Computed values

At the r2SCAN+rVV10 with HSE06 band edges level, As replacing Pb in galena (PbS) (growth conditions chosen to minimise the dopant's formation energy, chemical potentials of 0 eV (As) and -1 eV (Pb) referenced to the elements) (remark: not checked against measurements) shows a charge-state +1 formation energy (E<sub>F</sub> at the VB maximum) of 0.27 eV, a charge-state -1 formation energy (E<sub>F</sub> at the VB maximum) of 2.23 eV and a defect formation energy with E<sub>F</sub> halfway between the VBM and CBM of 0.68 eV.
At the r2SCAN level, N on C's site with added H near the interface of nitrided SiO2 on the polar faces of 4H-SiC (6.4 Å into the 4H-SiC from interface 1, the Si face, (0001), of 4H-SiC against nitrided SiO2) (remark: one site in one model; a metastable level in HSE06; the passivant doesn't stay bonded at the defect; its depth differs with its charge; the same calculation in HSE06 missed its lab check) shows an ε(+2/+1) − E<sub>VBM</sub>, 4H-SiC of 1.44 eV.
At the harmonic transition-state theory on RPBE//rev-vdW-DF2 level, SiH<sub>3</sub>CH<sub>3</sub>* ⟶ SiH<sub>2</sub>CH<sub>3</sub>* + H* on a 17.7 nm⁻² Pt-precovered, Si-terminated PtSi(011) surface (b < a < c) (surface cell area 1.58 nm²) (remark: an adsorbed state may be short-lived; no saddle was found on the path) shows a log10 of the reverse rate coefficient in s⁻¹ per surface site at 300 °C, for unit coverages of the reacting species of 6.4.
At the ωB97M-V with measured sublimation enthalpies level, the reaction Ni(EtCp)2(g) + 2 CH3OH(g) → Ni(s) + 2 HCHO(g) + 7 C2H2(g) + 4 H2(g) (remark: this method missed its lab check) shows a change in enthalpy on reaction, ΔH, at 298 K of 16.93 eV.
At the PBEsol level, Nb at the Σ13 (31-40)[0001] symmetric tilt grain boundary in hcp Ru (one solute atom per 0.83 nm²) (remark: the same calculation in r2SCAN missed its lab check) shows a solute binding energy at the most stable site relative to a substitutional site in bulk Ru, negative if bound of -1.08 eV.
According to DD-r2SCAN, a defect pair of the Ga vacancy and Fe replacing Ga in zinc-blende AsGa (in the most stable geometry along its diffusion pathway) (remark: the same calculation in r2SCAN missed its lab check) has a relaxation volume for q = -3, E<sub>F</sub> at the VBM of -12.3 Å³ and a relaxation volume (charge state -3, electron reservoir at the CBM) of -66.7 Å³.
According to r2SCAN+rVV10, one H2 molecule in amorphous As2Se3 (at one cell's lowest site, centred 3.15 Å from the nearest atom of the undisturbed glass, closest contact H to As 3.14 Å, at rest) (remark: a learned potential made the glass) has a highest harmonic frequency of the guest (host atoms fixed) of 4300 cm⁻¹, a 2nd highest harmonic frequency from the guest-only partial Hessian of 290 cm⁻¹, a 3rd highest harmonic frequency from the guest-only partial Hessian of 260 cm⁻¹, a 4th highest harmonic eigenfrequency of the guest with the glass immobilised of 210 cm⁻¹ and a 5th highest harmonic eigenfrequency of the guest with the glass immobilised of 180 cm⁻¹.
At the HSE06 level, Pb on Ga's site in beta-Ga2O3 in C2/m (charge 0, spin 1/2, on the Ga site with 6 O at a mean 2.00 Å, about Cs symmetry, nucleus: O with 2 Ga at 1.81 Å and 1 Pb at 2.19 Å, 2.19 Å from the atom with the most spin) (remark: this charge is never the stable one) shows a smallest-magnitude principal value of the ¹⁷O hyperfine tensor of -103 MHz, an intermediate-magnitude principal value of the ¹⁷O hyperfine tensor of -103 MHz, a ¹⁷O A-tensor eigenvalue of largest magnitude of -151 MHz and a core contribution to the ¹⁷O Fermi contact term of 11.6 MHz.
At the RPBE//rev-vdW-DF2 level, CoH(PF<sub>3</sub>)<sub>4</sub>_ad → CoH(PF<sub>3</sub>)<sub>3</sub>_ad + PF<sub>3</sub>_ad on Cl-precovered CoSi<sub>2</sub>(111) (Si-term., 5.4 Cl_ad/nm²) (surface cell area 1.49 nm²) (remark: the barrier may be too high, as the path starts above the reactants' lowest state; only an estimate, as no saddle converged) shows a transition-state level on the energy profile, with the gas-phase reactant as zero of 3.08 eV and a ΔE<sub>TS</sub> relative to the clean surface (gas-phase reference for both) of 1.01 eV.
According to RPBE, Cl diffusion along the Σ5 twist grain boundary on the (001) plane of fcc Ir (remark: the same calculation in r2SCAN missed its lab check) has a relative energy of substitutional Cl, referenced to the most stable Cl state there of 0.30 eV, an E(Cl_Ir + V_Ir pair) − E(most stable Cl state there) of 0.00 eV and a relative energy of the Cl interstitial or interstitialcy, referenced to the most stable Cl state there of 1.94 eV.
According to r2SCAN, a free-standing (110) nanofilm (thickness 1.49 nm) of Al<sub>2</sub>Au in Fm-3m, cubic (7-atomic-layer-thick film) (remark: not checked against measurements) has an energy ΔE above the bulk crystalline phase (T = 0 K) of 0.203 eV/atom and an excess energy normalized by the nominal surface area at 0 K of 1.34 J m⁻².
According to PBEsol, the band of the C-C stretch of CH3 bonded to C (mixed with the rock of CH3 bonded to C; the lower in wavenumber of 2 such; one mode per cell) at the reacting site after the step OH* + EtSH → SEt* + H2O on hydroxylated m-HfO<sub>2</sub>(-111) with 2.3 terminal and 2.3 bridging OH groups per nm² (cell area 1.3 nm²) (remark: not checked against measurements; the product may have lower forms) has an out-of-plane IR intensity per cell of 0.5 km/mol.
At the LAK on r2SCAN geometries level, an O atom (bonded to 1 Ga and 3 Zn; 3.81 Å from the defect) at an O vacancy holding one H (charge +1; as H on metal; the missing O was bonded to 1 Ga and 3 Zn; nearest metals Zn at 1.7 Å, Zn at 2.3 Å, Zn at 2.5 Å, Zn at 2.6 Å and Ga at 3.3 Å) in non-crystalline Ga-Zn oxide of metal composition Ga:Zn = 1:2 (remark: such values missed their lab check; a learned potential made the glass; includes a lasting rearrangement of the glass) shows an electric quadrupole coupling constant C_Q of the O-17 nucleus of -2.25 MHz.
At the rev-vdW-DF2 level, CH<sub>2</sub>CHCH<sub>2</sub> adsorbed on Si-terminated IrSi(011) (axes b < a < c) precovered with 5.1 Cl per nm² (surface cell area 1.57 nm²) shows a nearest surface Ir distance from adsorbate C of 2.17 Å, a max. C-H bond length (adsorbate) of 1.10 Å and a longest intra-adsorbate C-C bond length of 1.48 Å.
According to ωB97X-D3(BJ), the gas-phase proton-transfer reaction Si(OCH<sub>3</sub>)<sub>4</sub> + CH<sub>3</sub>CH<sub>2</sub>OH → Si(OCH<sub>2</sub>CH<sub>3</sub>)(OCH<sub>3</sub>)<sub>3</sub> + CH<sub>3</sub>OH has a change in entropy from reactants to products at 298 K and 1 bar of 0.0 J/(mol K) and a ΔZPE of reaction of 0.2 kJ/mol.
At the transition-state theory on PBEsol level, a single W adatom on the Cu(111) surface alloy with 25 at.% Ge in the outermost layer (remark: not checked against measurements; the adatom is metastable, as it's lower once it enters or rearranges the surface; functionals disagree on its spin; the added element's arrangement is assumed; the prefactor is assumed, and may be tenfold off) shows a k<sub>ex</sub> per path, adatom ↔ surface atom (T = 25 °C) of 2.6e+11 s⁻¹.